Computed values

compound, space group, theory, result
GeAs₄Te₇, "P3̄m1, No. 164", "the study of doping limits (r²SCAN+rVV10, against HSE06's band edges)", n-type doping limit below the conduction-band bottom 0.547 eV; p-type doping limit above the valence-band top -0.02 eV
CuAlTeSe, Cc, "the study of doping limits (r²SCAN, against HSE06's band edges)", n-type doping limit below the conduction-band bottom 1.211 eV; p-type doping limit above the valence-band top -0.12 eV
LaZrSbO₆, "P312, No. 149", "the study of doping limits (r²SCAN, against HSE06's band edges)", n-type doping limit below the conduction-band bottom 1.22 eV; p-type doping limit above the valence-band top 3.26 eV; lower doping limit 1.22 eV
Zn5In2S8, I-4m2, "the study of doping limits (r²SCAN, against HSE06's band edges)", n-type doping limit below the conduction-band bottom 0.31 eV; p-type doping limit above the valence-band top 1.02 eV
zinc-blende GaP, F-43m, "the study of doping limits (r²SCAN, against HSE06's band edges)", n-type doping limit below the conduction-band bottom -0.14 eV; higher doping limit -0.14 eV
Cu₂BeSnTe₄, "I4̄, No. 82", "the study of doping limits (r²SCAN, against HSE06's band edges)", n-type doping limit below the conduction-band bottom 0.279 eV; p-type doping limit above the valence-band top -0.15 eV
Rb3BAs2, C2/c, "the study of doping limits (r²SCAN, against HSE06's band edges)", n-type doping limit below the conduction-band bottom -0.26 eV; p-type doping limit above the valence-band top -0.12 eV; lower doping limit -0.26 eV
BaSc₂Te₄, "Pnma, No. 62", "the study of doping limits (r²SCAN+rVV10, against HSE06's band edges)", n-type doping limit below the conduction-band bottom -0.57 eV; p-type doping limit above the valence-band top -0.66 eV